| Crystal | Space group | System | Functional | Remark | Result |
|---|---|---|---|---|---|
| MgCuP | P63mc | (11-20) surface, 11.8 Å film | HSE06 hybrid DFT | doubtful: the cells may differ in a second way, such as a distortion that only some of them made, so their differences needn't come from the stated change | theoretical electronic band gap 1.34 eV |
| triclinic Cs1 F6 Ga1 Sn1 | P1, no. 1 | neutral Ga(i) center, 27-atom simulation cell | DFT (PBEsol) | - | displacement d_max of the most displaced host atom 0.830 Å |
| monoclinic titanium trisulfide | P2_1/m, no. 11 | - | PBEsol+DMFT | - | long-time d-shell moment in the paramagnet (maximum over sites) 0.000 Bohr magnetons; largest instantaneous d-shell moment m_inst 1.454 Bohr magnetons |
| tetragonal Be1 Cu1 S2 | P-4m2, no. 115 | - | r2SCAN meta-GGA | - | density of states within about 0.4 eV of the Fermi energy 0.481 states/eV per atom |